Crystal & Symmetry & System & Method & Remark & Result \\
\hline
B1 MgO & - & vanadium replacing Mg, lowest-energy configuration for each charge state & hybrid DFT (HSE06) & not checked against measurements & defect relaxation volume for q = 0 1.8 Å^3 \\
diamond (C) & - & (O$_{C}$ + V$_{C}$) complex, lowest-energy configuration for each charge state & DFT (r2SCAN) & the spin is unsure & Ω$_{rel}$ for q = -1 with E$_F$ at the valence-band maximum 2.3 Å^3; relaxation volume ΔV$_{rel}$ of the -1 charge state, Fermi energy at the conduction band edge 1.5 Å^3; lowest (most negative or least positive) strain derivative of the formation energy among defect orientations, (001) biaxial tension, charge state -1, Fermi level at the valence band maximum -161 meV/%; largest (most positive) strain derivative of the formation energy among defect orientations, (001) biaxial tension, charge state -1, Fermi level at the valence band maximum -26 meV/%; strain derivative of the defect formation energy for uniaxial stress along [110] (tensile strain positive), charge state -1, E$_F$ at the VBM, minimum over defect orientations -130 meV/%; maximum strain derivative of the defect formation energy over orientations, uniaxial tension along [110], charge state -1, Fermi level at the VBM 69 meV/% \\
m-HfO$_2$ & - & (C$_{O}$ + Lu$_{Hf}$) complex, lowest-energy configuration for each charge state & hybrid DFT (HSE06) & not checked against measurements & Ω$_{rel}$ for q = +2 with E$_F$ at the valence-band maximum 2.9 Å^3; relaxation volume ΔV$_{rel}$ of the +2 charge state, Fermi energy at the conduction band edge 3.0 Å^3 \\
HfSiO4 & I41/amd & La on Hf's site next to Y on Hf's site, in its lowest form at each charge & HSEsol & not checked against measurements & Ω$_{rel}$ for q = -1 with E$_F$ at the valence-band maximum 25.3 Å^3; relaxation volume ΔV$_{rel}$ of the -1 charge state, Fermi energy at the conduction band edge 21.7 Å^3 \\
zinc-blende GaAs & - & (Si$_{As}$ + V$_{As}$) complex, lowest-energy configuration for each charge state & DFT (r2SCAN) & - & Ω$_{rel}$ for q = +2 with E$_F$ at the valence-band maximum 20.6 Å^3; relaxation volume ΔV$_{rel}$ of the +2 charge state, Fermi energy at the conduction band edge 56.1 Å^3; lowest (most negative or least positive) strain derivative of the formation energy among defect orientations, (001) biaxial tension, charge state +2, Fermi level at the valence band maximum -114 meV/%; largest (most positive) strain derivative of the formation energy among defect orientations, (001) biaxial tension, charge state +2, Fermi level at the valence band maximum -92 meV/%; strain derivative of the defect formation energy for uniaxial stress along [110] (tensile strain positive), charge state +2, E$_F$ at the VBM, minimum over defect orientations -58 meV/%; maximum strain derivative of the defect formation energy over orientations, uniaxial tension along [110], charge state +2, Fermi level at the VBM -39 meV/% \\
rhombohedral LaAlO$_3$ & R$\bar{3}$c & Ca$_{i}$ center, ground-state configuration along the migration path & DFT (PBEsol) & rough, as the host's stress is far from linear; a rival form or path lies close; not checked against measurements & Ω$_{rel}$ for q = +2 with E$_F$ at the valence-band maximum 24.5 Å^3; relaxation volume ΔV$_{rel}$ of the +2 charge state, Fermi energy at the conduction band edge 22.1 Å^3 \\
rutile GeO$_2$ & P4$_2$/mnm & (Al$_{Ge}$ + V$_{O}$) complex, lowest-energy configuration for each charge state & DFT (r2SCAN) & not checked against measurements & Ω$_{rel}$ for q = +1 with E$_F$ at the valence-band maximum 1.1 Å^3; relaxation volume ΔV$_{rel}$ of the +1 charge state, Fermi energy at the conduction band edge 9.3 Å^3; ∂E^f/∂ε$_{biax}$, (001) plane, tensile ε > 0, q = +1, E$_F$ = VBM -10 meV/%; strain coefficient of the formation energy for uniaxial stress along [100], tension positive, charge state q = +1, E$_F$ = VBM -3 meV/% \\
ordered Hf$_{0.5}$Zr$_{0.5}$O$_2$ & Pc & (W$_{Hf}$ + V$_{O}$) complex, ordered alloy, lowest-energy configuration for each charge state & hybrid DFT (HSE06) & an unsure charge correction; not checked against measurements & Ω$_{rel}$ for q = +4 with E$_F$ at the valence-band maximum 1.2 Å^3; relaxation volume ΔV$_{rel}$ of the +4 charge state, Fermi energy at the conduction band edge 8.2 Å^3 \\
cubic Y$_2$O$_3$ & Ia$\bar{3}$ & (Ge$_{Y}$ + O$_{i}$) complex, lowest-energy configuration for each charge state & DD-r2SCAN & not checked against measurements & Ω$_{rel}$ for q = +1 with E$_F$ at the valence-band maximum -6.2 Å^3; relaxation volume ΔV$_{rel}$ of the +1 charge state, Fermi energy at the conduction band edge -1.5 Å^3; lowest (most negative or least positive) strain derivative of the formation energy among defect orientations, (001) biaxial tension, charge state +1, Fermi level at the valence band maximum 37 meV/%; largest (most positive) strain derivative of the formation energy among defect orientations, (001) biaxial tension, charge state +1, Fermi level at the valence band maximum 72 meV/%; strain derivative of the defect formation energy for uniaxial stress along [110] (tensile strain positive), charge state +1, E$_F$ at the VBM, minimum over defect orientations -14 meV/%; maximum strain derivative of the defect formation energy over orientations, uniaxial tension along [110], charge state +1, Fermi level at the VBM 58 meV/% \\
N5 Ta4 & I4/m & H$_{i}$ center, competing low-energy geometry, H–N coordination number 1, d(H–nearest ideal N site) = 1.22 Å & DFT (r2SCAN) & rough, from a coarse k-mesh & relaxation volume ΔV$_{rel}$ 2.7 Å^3 \\
W & Pm$\bar{3}$n & S$_{i}$ diffusion, highest-energy TS for 3D migration, S neighbors: 5 W & DFT (r2SCAN) & rough, from a coarse k-mesh & relaxation volume ΔV$_{rel}$ 16.9 Å^3 \\
alpha-Al$_2$O$_3$ & - & Pd$_{i}$ center, ground-state configuration along the migration path & hybrid DFT (HSE06) & not checked against measurements & Ω$_{rel}$ for q = +2 with E$_F$ at the valence-band maximum 17.7 Å^3; relaxation volume ΔV$_{rel}$ of the +2 charge state, Fermi energy at the conduction band edge 34.1 Å^3 \\
diamond cubic Si & - & (Ga$_{Si}$ + Se$_{Si}$) complex, lowest-energy configuration for each charge state & DD-r2SCAN & - & Ω$_{rel}$ for q = +1 with E$_F$ at the valence-band maximum 7.8 Å^3; relaxation volume ΔV$_{rel}$ of the +1 charge state, Fermi energy at the conduction band edge 5.1 Å^3; ∂E^f/∂ε$_{biax}$, (001) plane, tensile ε > 0, q = +1, E$_F$ = VBM -61 meV/%; strain coefficient of the formation energy for uniaxial stress along [110], tension positive, charge state q = +1, E$_F$ = VBM -29 meV/% \\
4H-SiC & - & (Ga$_{Si}$ + O$_{i}$) complex, lowest-energy configuration for each charge state & hybrid DFT (HSE06) & not checked against measurements & Ω$_{rel}$ for q = +1 with E$_F$ at the valence-band maximum 14.1 Å^3; relaxation volume ΔV$_{rel}$ of the +1 charge state, Fermi energy at the conduction band edge 14.5 Å^3; ∂E^f/∂ε$_{biax}$, (001) plane, tensile ε > 0, q = +1, E$_F$ = VBM -322 meV/%; strain derivative of the defect formation energy for uniaxial stress along [100] (tensile strain positive), charge state +1, E$_F$ at the VBM, minimum over defect orientations -142 meV/%; maximum strain derivative of the defect formation energy over orientations, uniaxial tension along [100], charge state +1, Fermi level at the VBM -98 meV/% \\
beta-Ga$_2$O$_3$ & C2/m & (Li$_{Ga}$ + Ti$_{Ga}$) complex, lowest-energy configuration for each charge state & hybrid DFT (HSE06) & not checked against measurements & Ω$_{rel}$ for q = +1 with E$_F$ at the valence-band maximum 4.7 Å^3; relaxation volume ΔV$_{rel}$ of the +1 charge state, Fermi energy at the conduction band edge 12.1 Å^3 \\
beta-Si$_3$N$_4$ & P6$_3$/m & (Hf$_{Si}$ + P$_{Si}$) complex, lowest-energy configuration for each charge state & hybrid DFT (HSE06) & not checked against measurements & Ω$_{rel}$ for q = -1 with E$_F$ at the valence-band maximum 12.7 Å^3; relaxation volume ΔV$_{rel}$ of the -1 charge state, Fermi energy at the conduction band edge 10.5 Å^3; ∂E^f/∂ε$_{biax}$, (001) plane, tensile ε > 0, q = -1, E$_F$ = VBM -361 meV/%; strain derivative of the defect formation energy for uniaxial stress along [100] (tensile strain positive), charge state -1, E$_F$ at the VBM, minimum over defect orientations -356 meV/%; maximum strain derivative of the defect formation energy over orientations, uniaxial tension along [100], charge state -1, Fermi level at the VBM 26 meV/% \\
wurtzite AlN & - & (Ca$_{Al}$ + Zn$_{Al}$) complex, lowest-energy configuration for each charge state & DD-r2SCAN & not checked against measurements & defect relaxation volume for q = 0 15.6 Å^3; slope of the defect formation energy versus biaxial strain in the (001) plane (tensile positive) for charge state 0 -383 meV/%; minimum ∂E$_{form}$/∂ε over orientations, uniaxial tension along [100] with lateral relaxation, charge state 0 -137 meV/%; rate of change of the formation energy with uniaxial-stress tensile strain along [100], q = 0, highest value over orientations -136 meV/% \\
wurtzite GaN & P63mc & Mn on Ga's site next to Sn on Ga's site, in its lowest form at each charge & DFT (r2SCAN) & not checked against measurements & Ω$_{rel}$ for q = +1 with E$_F$ at the valence-band maximum 8.4 Å^3; relaxation volume ΔV$_{rel}$ of the +1 charge state, Fermi energy at the conduction band edge 14.1 Å^3; ∂E^f/∂ε$_{biax}$, (001) plane, tensile ε > 0, q = +1, E$_F$ = VBM -227 meV/%; strain derivative of the defect formation energy for uniaxial stress along [100] (tensile strain positive), charge state +1, E$_F$ at the VBM, minimum over defect orientations -104 meV/%; maximum strain derivative of the defect formation energy over orientations, uniaxial tension along [100], charge state +1, Fermi level at the VBM -61 meV/% \\
monoclinic ZrO$_2$ & P2$_1$/c & (Sr$_{Zr}$ + Ta$_{Zr}$) complex, lowest-energy configuration for each charge state & DFT (r2SCAN) & not checked against measurements & Ω$_{rel}$ for q = -1 with E$_F$ at the valence-band maximum 8.6 Å^3; relaxation volume ΔV$_{rel}$ of the -1 charge state, Fermi energy at the conduction band edge 8.5 Å^3; ∂E^f/∂ε$_{biax}$, (001) plane, tensile ε > 0, q = -1, E$_F$ = VBM -188 meV/%; strain coefficient of the formation energy for uniaxial stress along [100], tension positive, charge state q = -1, E$_F$ = VBM -87 meV/% \\
C1 V1 & Fm$\bar{3}$m & F bound to the C vacancy, F coordination: 6 V + 12 C & DFT (r2SCAN) & run without spin, though r2SCAN would give the crystal moments; rough, from a coarse k-mesh & relaxation volume ΔV$_{rel}$ 4.5 Å^3 \\
BN & F-43m & interstitial Fe, in the lowest form on its migration path & DFT (PBEsol) & a rival form or path lies close; not checked against measurements & defect relaxation volume for q = 0 16.0 Å^3 \\
wurtzite ZnO & P6$_3$mc & (Ag$_{Zn}$ + In$_{Zn}$) complex, lowest-energy configuration for each charge state & DD-r2SCAN & not checked against measurements & defect relaxation volume for q = 0 14.4 Å^3; slope of the defect formation energy versus biaxial strain in the (001) plane (tensile positive) for charge state 0 -163 meV/%; minimum ∂E$_{form}$/∂ε over orientations, uniaxial tension along [100] with lateral relaxation, charge state 0 -46 meV/%; rate of change of the formation energy with uniaxial-stress tensile strain along [100], q = 0, highest value over orientations -44 meV/% \\